Simulation summary

At the revTPSS level, W5Al (space group Cmmm) shows a volume per atom of 15.5 Å^3/atom.